First-principles data

At the PET-OMAD-S (machine-learned potential) level, Mg3Hg2SSe4 (space group R3m) shows a GH of 13.51 GPa, a VRH Young's modulus of 37.08 GPa, an elastic stiffness coefficient c11 of 71.66 GPa, an elastic stiffness coefficient c12 of 40.29 GPa, an elastic stiffness coefficient c13 of 34.31 GPa and an elastic stiffness coefficient c33 of 76.54 GPa.

According to PET-OMAD-S (machine-learned potential), Cs2PdSe2 (cesium palladium selenide) (space group Immm, no. 71) has a GH of 12.40 GPa, a VRH Young's modulus of 32.32 GPa, a polycrystalline Poisson's ratio ν (Hill average) of 0.304, a speed of sound (longitudinal, polycrystalline) of 2.788 km/s, a polycrystalline transverse sound velocity of 1.480 km/s and a θD from the mean sound velocity of 156.6 K.

At the MACE-MPA-0 (machine-learned potential) level, CdIn2HfO6 (cadmium indium hafnium oxide) (space group R3, no. 146) shows a GH of 51.25 GPa, a VRH Young's modulus of 137.6 GPa, an elastic stiffness coefficient c11 of 247.9 GPa, an elastic stiffness coefficient c12 of 134.0 GPa, an elastic stiffness coefficient c13 of 97.11 GPa and an elastic stiffness coefficient c33 of 185.5 GPa.

At the PET-OMAD-S (machine-learned potential) level, PtCd3 (space group P4/mmm) shows a GH of 26.64 GPa, a VRH Young's modulus of 72.60 GPa, an elastic stiffness coefficient c11 of 136.7 GPa, an elastic stiffness coefficient c12 of 74.80 GPa, an elastic stiffness coefficient c13 of 67.19 GPa and an elastic stiffness coefficient c33 of 108.6 GPa.

According to PET-OMAD-S (machine-learned potential), YAgSn intermetallic (space group P-6m2, no. 187) has a GH of 39.27 GPa, a VRH Young's modulus of 99.75 GPa, an elastic stiffness coefficient c11 of 141.7 GPa, an elastic stiffness coefficient c12 of 66.09 GPa, an elastic stiffness coefficient c13 of 44.86 GPa and an elastic stiffness coefficient c33 of 85.66 GPa.

According to MACE-MPA-0 (machine-learned potential), CuAl2SeTe3 (space group P1, no. 1) has a GH of 11.08 GPa, a VRH Young's modulus of 28.98 GPa, a polycrystalline Poisson's ratio ν (Hill average) of 0.307, a speed of sound (longitudinal, polycrystalline) of 2.906 km/s, a polycrystalline transverse sound velocity of 1.532 km/s and a θD from the mean sound velocity of 165.8 K.

At the EAM (force field) level, TiMo2Pt intermetallic (space group P4_2/mmc, no. 131) shows a GH of 78.58 GPa, a VRH Young's modulus of 209.6 GPa, an elastic stiffness coefficient c11 of 348.4 GPa, an elastic stiffness coefficient c12 of 124.1 GPa, an elastic stiffness coefficient c13 of 137.1 GPa and an elastic stiffness coefficient c33 of 405.7 GPa.

According to PET-OMat-S (machine-learned potential), TaTi2Ru intermetallic (space group P4/mmm, no. 123) has a GH of 67.78 GPa, a VRH Young's modulus of 179.5 GPa, an elastic stiffness coefficient c11 of 270.7 GPa, an elastic stiffness coefficient c12 of 136.6 GPa, an elastic stiffness coefficient c13 of 120.2 GPa and an elastic stiffness coefficient c33 of 242.1 GPa.

At the PBEsol level, Li3Mg2BiO6 (lithium magnesium bismuth oxide) (space group C2/m, no. 12) shows a GH of 59.32 GPa, a VRH Young's modulus of 148.1 GPa, a polycrystalline Poisson's ratio ν (Hill average) of 0.248, a speed of sound (longitudinal, polycrystalline) of 5.839 km/s and a polycrystalline transverse sound velocity of 3.379 km/s.

At the MACE-MPA-0 (machine-learned potential) level, CdZn6Te7 (space group R3m) shows a GH of 18.54 GPa, a VRH Young's modulus of 48.74 GPa, an elastic stiffness coefficient c11 of 73.41 GPa, an elastic stiffness coefficient c12 of 30.99 GPa, an elastic stiffness coefficient c13 of 26.05 GPa and an elastic stiffness coefficient c33 of 80.90 GPa.

At the PET-OMAD-S (machine-learned potential) level, Li2GeSe2Te (space group Imm2, no. 44) shows a GH of 9.55 GPa, a VRH Young's modulus of 25.64 GPa, a polycrystalline Poisson's ratio ν (Hill average) of 0.343, a speed of sound (longitudinal, polycrystalline) of 3.122 km/s, a polycrystalline transverse sound velocity of 1.526 km/s and a θD from the mean sound velocity of 174.3 K.

At the r2SCAN level, K3BiSe4 (potassium bismuth selenide) (space group Cmmm, no. 65) shows a GH of 11.41 GPa, a VRH Young's modulus of 29.51 GPa, a polycrystalline Poisson's ratio ν (Hill average) of 0.294, a speed of sound (longitudinal, polycrystalline) of 3.057 km/s, a polycrystalline transverse sound velocity of 1.652 km/s and a θD from the mean sound velocity of 173.1 K.

At the SevenNet-l3i5 (machine-learned potential) level, BaPtCuZn intermetallic (space group R3m, no. 160) shows a GH of 16.98 GPa, a VRH Young's modulus of 46.30 GPa, an elastic stiffness coefficient c11 of 118.6 GPa, an elastic stiffness coefficient c12 of 61.54 GPa, an elastic stiffness coefficient c13 of 21.85 GPa and an elastic stiffness coefficient c33 of 82.12 GPa.

At the PET-OMat-S (machine-learned potential) level, CaAl2Ge2O8 (space group P-3, no. 147) shows a GH of 39.81 GPa, a VRH Young's modulus of 103.9 GPa, an elastic stiffness coefficient c11 of 165.5 GPa, an elastic stiffness coefficient c12 of 75.71 GPa, an elastic stiffness coefficient c13 of 45.59 GPa and an elastic stiffness coefficient c33 of 144.6 GPa.

At the PET-MAD-S 1.6 (machine-learned potential) level, Rh2ZnIn intermetallic (space group P4/mmm, no. 123) shows a GH of 82.70 GPa, a VRH Young's modulus of 211.8 GPa, an elastic stiffness coefficient c11 of 254.5 GPa, an elastic stiffness coefficient c12 of 113.0 GPa, an elastic stiffness coefficient c13 of 112.9 GPa and an elastic stiffness coefficient c33 of 258.4 GPa.

According to PET-OMat-S (machine-learned potential), In5GaN4As2 (space group P1, no. 1) has a GH of 35.72 GPa, a VRH Young's modulus of 94.46 GPa, a Γ-point frequency of the computational cell's topmost phonon branch of 516.5 cm-1, an excess enthalpy over a mechanical mixture of Imm2 In3N2As and Imm2 Ga3N2As of 11.98 meV/atom, a polycrystalline Poisson's ratio ν (Hill average) of 0.322 and a Vickers hardness (empirical model) of 5.394 GPa.